Calculated properties

Crystal & Space group & System & Method & Remark & Formation enthalpy [eV] \\
\hline
Zn$_{7}$MgS$_{4}$Se$_{4}$ & P1, No. 1 & neutral Se vacancy (V$_{Se}$) (site 2 of 4), 32-atom cell, from the pure elements & PBEsol & - & 3.22 \\
Ga$_{5}$ZnSc & P4/mmm, No. 123 & neutral Ga-on-Zn antisite defect (Ga$_{Zn}$), 28-atom cell, from the pure elements & HSE06 & doubtful: it includes the strain energy of another functional's geometry & 0.46 \\
Ga$_{8}$P$_{5}$Sb$_{3}$ & R3, No. 146 & neutral Ga vacancy (V$_{Ga}$) (next to 2 P and 2 Sb), 32-atom cell, from the pure elements & PBEsol & - & 1.53 \\
Ca$_{8}$Sr$_{3}$Ba$_{3}$ & P$\bar{1}$, No. 2 & neutral Ca vacancy (V$_{Ca}$) (next to 4 Ba, 6 Ca and 2 Sr), 28-atom cell, from the pure elements & PBEsol & - & 1.04 \\
TiHf$_{3}$N$_{2}$ & Amm2, No. 38 & neutral Hf vacancy (V$_{Hf}$) (site 1 of 2), 24-atom cell, from the pure elements & r2SCAN & - & 3.58 \\
ZrHfCS & P$\bar{3}$m1, No. 164 & neutral Hf vacancy (V$_{Hf}$), 32-atom cell, from the pure elements & PBEsol & - & 4.75 \\
Hg$_{2}$AsCl$_{2}$ & C2/m, No. 12 & neutral Cl vacancy (V$_{Cl}$) (site 2 of 3), 40-atom cell, from the pure elements & r2SCAN & doubtful: a label or description may not fit the structure that was computed & 1.88 \\
In$_{8}$P$_{3}$As$_{5}$ & R3m, No. 160 & neutral P vacancy (V$_{P}$) (site 2 of 3), 48-atom cell, from the pure elements & SevenNet-l3i5 (machine-learned potential) & - & 2.09 \\
Ru$_{2}$TaMg & Fm$\bar{3}$m, No. 225 & neutral Mg-on-Ru antisite defect (Mg$_{Ru}$), 32-atom cell, from the pure elements & SevenNet-0 (machine-learned potential) & - & 1.43 \\
CoRh$_{9}$Ir$_{2}$ & P4/mmm, No. 123 & neutral Ir-on-Co antisite defect (Ir$_{Co}$), 48-atom cell, from the pure elements & r2SCAN & not the ground state & -0.13 \\
Pd$_{12}$Y$_{3}$La & P4/mmm, No. 123 & neutral Pd vacancy (V$_{Pd}$) (site 3 of 5), 32-atom cell, from the pure elements & PET-MAD-S 1.6 (machine-learned potential) & - & 1.88 \\
ScZrSi & P4/nmm & neutral Zr vacancy, 24-atom cell, from the pure elements & vdW-DF-cx & doubtful: it includes the strain energy of another functional's geometry & 2.04 \\
WTaS$_{4}$ & P$\bar{6}$m2, No. 187 & neutral W vacancy (V$_{W}$), 24-atom cell, from the pure elements & optB88-vdW & - & 5.84 \\
Sc$_{8}$As$_{3}$Te$_{4}$S & R$\bar{3}$m, No. 166 & neutral interstitial H (H$_{i}$), 32-atom cell, from the pure elements & PET-MAD-S 1.6 (machine-learned potential) & - & 0.43 \\
In$_{5}$As$_{2}$Sb$_{3}$ & C2/m, No. 12 & neutral interstitial O (O$_{i}$), 30-atom cell, from the pure elements & OFR2 & doubtful: it includes the strain energy of another functional's geometry & -1.72 \\
SnMg$_{4}$SiO$_{8}$ & P3m1, No. 156 & neutral Sn self-interstitial (Sn$_{i}$), 42-atom cell, from the pure elements & AM05 & doubtful: it includes the strain energy of another functional's geometry & 3.29 \\
Zn$_{3}$HgMgTe$_{5}$ & Cm, No. 8 & neutral Zn vacancy (V$_{Zn}$) (site 2 of 3), 30-atom cell, from the pure elements & vdW-DF-cx & doubtful: it includes the strain energy of another functional's geometry & 2.08 \\
1T-PtSe$_{2}$ & P$\bar{3}$m1, No. 164 & neutral interstitial O (O$_{i}$), 27-atom cell, Se-rich & optB86b-vdW & doubtful: it includes the strain energy of another functional's geometry & -0.14 \\
Pd$_{2}$CaGeSi & P4/nmm, No. 129 & neutral Ge-on-Pd antisite defect (Ge$_{Pd}$) (4-fold site), 40-atom cell, from the pure elements & SevenNet-0 (machine-learned potential) & - & 0.95 \\
K$_{2}$SiAs$_{2}$ & Ibam, No. 72 & neutral Si vacancy (V$_{Si}$), 30-atom cell, from the pure elements & HSE06 & doubtful: it includes the strain energy of another functional's geometry & 2.95 \\
GaHg$_{2}$CuTe$_{4}$ & I$\bar{4}$, No. 82 & neutral Cu self-interstitial (Cu$_{i}$), 32-atom cell, from the pure elements & HSE06 & doubtful: it includes the strain energy of another functional's geometry & 1.47 \\
ZrMg$_{14}$Ca & P4/mmm, No. 123 & neutral Zr-on-Mg antisite defect (Zr$_{Mg}$) (site 4 of 5), 32-atom cell, from the pure elements & PBEsol & - & 0.25 \\
La$_{2}$Mg$_{6}$Si$_{3}$ & P31m, No. 157 & neutral Si vacancy (V$_{Si}$), 66-atom cell, from the pure elements & r2SCAN & - & 2.06 \\
In3Al3PAs5 & R3 & neutral In vacancy, 24-atom cell, from the pure elements & r2SCAN & - & 3.92 \\